First-principles data

- monoclinic H3 Li3 N2 (Pm, no. 6), neutral nitrogen interstitial (N_i), 32-atom host supercell: r2SCANh theoretical largest spacing between adjacent energy levels near the Fermi level 2.286 eV, theoretical gap between the highest occupied and lowest unoccupied levels 2.286 eV, total magnetic moment per cell 1 Bohr magnetons, largest local magnetic moment (spin contribution) 0.388 Bohr magnetons
- Sc2S3 (C2/c), neutral O interstitial, 30-atom cell: mBEEF theoretical largest spacing between adjacent energy levels near the Fermi level 1.768 eV, theoretical gap between the highest occupied and lowest unoccupied levels 1.768 eV; vs experiment: undoped Sc2S3 (Fddd): band gap = 2.8 eV
- orthorhombic Ba2 N3 V1 (Cmce, no. 64): hybrid DFT (HSE06) theoretical largest spacing between adjacent energy levels near the Fermi level 2.465 eV, theoretical gap between the highest occupied and lowest unoccupied levels 2.465 eV
- monoclinic Ba5 S6 Sn1 (C2/m, no. 12), neutral barium interstitial (Ba_i), 36-atom host supercell: hybrid DFT (HSE06) theoretical largest spacing between adjacent energy levels near the Fermi level 1.192 eV, theoretical gap between the highest occupied and lowest unoccupied levels 1.192 eV
- tetragonal As1 In3 P2 (P-4m2, no. 115), iron on the indium site (Fe_In) (site 2 of 3), on 1 of 24 sublattice sites: hybrid DFT (HSE06) theoretical largest spacing between adjacent energy levels near the Fermi level 0.923 eV, theoretical gap between the highest occupied and lowest unoccupied levels 0.923 eV, total magnetic moment per cell 5 Bohr magnetons, largest local magnetic moment (spin contribution) 3.815 Bohr magnetons
- triclinic CuN3C3H4Cl (P-1, no. 2): DFT-LDA theoretical largest spacing between adjacent energy levels near the Fermi level 2.230 eV, theoretical gap between the highest occupied and lowest unoccupied levels 2.230 eV
- La2Y3LuO9 (P3m1): hybrid DFT (HSE06) theoretical largest spacing between adjacent energy levels near the Fermi level 5.536 eV, theoretical gap between the highest occupied and lowest unoccupied levels 5.536 eV
- rhombohedral Mg1 Se7 Zn6 (R3m, no. 160), neutral selenium-site vacancy (V_Se) (site 1 of 7), 42-atom host supercell: hybrid DFT (HSE06) theoretical largest spacing between adjacent energy levels near the Fermi level 2.455 eV, theoretical gap between the highest occupied and lowest unoccupied levels 2.455 eV
- S8 Ti1 Zr3, two-dimensional crystal: r2SCAN+D3(BJ)-ATM theoretical largest spacing between adjacent energy levels near the Fermi level 1.056 eV, theoretical gap between the highest occupied and lowest unoccupied levels 1.056 eV
- stannite Cu2ZnSiS4 (I-42m), In substituting for Zn, 1 in 4: hybrid DFT (HSE06) theoretical largest spacing between adjacent energy levels near the Fermi level 1.190 eV, theoretical gap between the highest occupied and lowest unoccupied levels 0.000 eV; vs experiment: undoped Cu2ZnSiS4 (orthorhombic, wurtzite-derived, Pmn21): band gap = 3.04 eV
- orthorhombic Pb4 S3 Te1 (Amm2, no. 38): hybrid DFT (HSE06) theoretical largest spacing between adjacent energy levels near the Fermi level 0.517 eV, theoretical gap between the highest occupied and lowest unoccupied levels 0.517 eV
- monoclinic As2 Ba1 O6 (C2/c, no. 15): HSEsol theoretical largest spacing between adjacent energy levels near the Fermi level 5.210 eV, theoretical gap between the highest occupied and lowest unoccupied levels 5.210 eV